With MACE-MPA-0 (machine-learned potential), we obtain for ordered GaP₀.₅Sb₀.₅ in R3m (+2.4% (0001) biaxial strain) an E_strain of 10.23 meV per atom and an average in-plane stress (tensile positive) of 2.654 GPa.
With GGA-PBEsol, we obtain for antifluorite Mg₂Si (+2% (110) biaxial strain) an E_strain of 6.631 meV per atom and an average in-plane stress (tensile positive) of 2.420 GPa.
With HISS, we obtain for Pb2SeTe in P4/nmm (+2.4% biaxial strain in the (001) plane, other dimensions held) (remark: doubtful) an E_strain of 13.80 meV per atom.
Calculations on TlPbRbBr₆ in P312 (+1.5% (112̄0) biaxial strain) with GGA-PBEsol yield an E_strain of 0.484 meV per atom and an average in-plane stress (tensile positive) of 0.132 GPa.
With SevenNet-l3i5 (machine-learned potential), we obtain for PdRb₂F₅ in P4/mmm (ε_biax = +2.4% in the (100) plane, all other strains zero) an E_strain of 4.136 meV per atom and an average in-plane stress (tensile positive) of 1.240 GPa.
Calculations on NaAgCdGeSe4 in I-4 (+1% uniaxial strain along [100], other dimensions held) with GGA-PBEsol yield an E_strain of 0.486 meV per atom and an axial stress under uniaxial loading (tensile positive) of 0.573 GPa.
Calculations on ordered Ga₀.₅Al₀.₅P in P4̄m2 (ε_biax = +1% in the (001) plane, all other strains zero) with GFN1-xTB (tight binding) yield an E_strain of 2.108 meV per atom and an average in-plane stress (tensile positive) of 1.498 GPa.
Calculations on BaB2HfO6 in R-3 (+1% uniaxial strain along [11-20]) with MACE-MPA-0+D3(BJ) (machine-learned potential) yield an E_strain of 0.690 meV per atom and an axial stress under uniaxial loading (tensile positive) of 1.696 GPa.
Calculations on Fr2CdH4 in I4/mmm (+1.8% shear strain between [001] and [110]) with r2SCAN+D3(BJ) yield an E_strain of 0.139 meV per atom and a shear stress of 0.120 GPa.
Calculations on monoclinic WMgO₄ (ε_biax = +1.6% in the (001) plane, all other strains zero) with PET-OMAD-S (machine-learned potential) yield an E_strain of 5.168 meV per atom and an average in-plane stress (tensile positive) of 4.500 GPa.
Calculations on AuLa₃S₆ in P1̄ (-3.6% (001) biaxial strain) with r2SCAN+SOC yield an E_strain of 22.84 meV per atom and an average in-plane stress (tensile positive) of -3.986 GPa.
With MACE-MPA-0 (machine-learned potential), we obtain for Bi₂TmO₄Br in P4/mmm (-1.5% (001) biaxial strain) an E_strain of 5.571 meV per atom and an average in-plane stress (tensile positive) of -3.453 GPa.